Calculated properties

amorphous mixed oxide of indium, gallium and zinc in the atomic proportions 3:1:2, O atom (bonded to 4 In; 3.51 Å from the defect) at an O vacancy (charge 0; the missing O was bonded to 1 In, 2 Ga and 1 Zn; nearest metals In at 1.7 Å, Ga at 2.0 Å, Zn at 2.1 Å, Ga at 2.2 Å and In at 3.7 Å) by DFT-r2SCAN (remark: not checked against measurements; a learned potential made the glass; it may ionize in a larger cell; with the core hole its sign may differ) => O 1s binding energy shift in the initial-state approximation, relative to the O mean in the pristine film -0.19 eV, O 1s binding energy shift without final-state effects, relative to the same atom in the absence of the defect 0.03 eV
acetone adsorbed on α-cristobalite SiO2(101) with 4.9 single silanols per nm², molecular adsorption, coverage 0.61 nm⁻² by rev-vdW-DF2//r2SCAN+rVV10 (remark: the same calculation in r2SCAN+rVV10 missed its lab check) => E<sub>slab</sub>+ads − E<sub>slab</sub> − E<sub>ads</sub>,free -0.77 eV